Computed values

Calculations on Ga5As3Te3 (space group Pc) with DFT (r2SCAN) yield a ρ_calc of 5.43 g cm⁻³, an energy relative to competing phases of 14 meV/atom and a cohesive energy Ec of 3.10 eV/atom.
With DFT (r2SCAN), we obtain for MnAlGe (manganese aluminum germanide) (space group Imm2) a ρ_calc of 6.02 g cm⁻³, an energy relative to competing phases of 146 meV/atom, a cohesive energy Ec of 3.64 eV/atom and a total density of states (TDOS) at EF of 0.29 per eV per atom. In experiments on MnAlGe (tetragonal, P4/nmm), the density is 5.65 g/cm³.